{"formula": "InF3 (01-12)", "case": "ligand transfer F* + Hacac → acac* + HF, which hands acac to a top In atom (originally bonded to 6 F), cell area 1.17 nm²", "xc": "RPBE//r2SCAN+rVV10", "remark": "not checked against measurements", "adsorption energy before reaction (negative if bound) [eV]": 0.34, "reaction energy (from the separated reactants to the adsorbed products, before desorption) [eV]": 0.50, "reaction energy (from the separated reactants to the separated products, in the surface's lowest form found) [eV]": 0.37}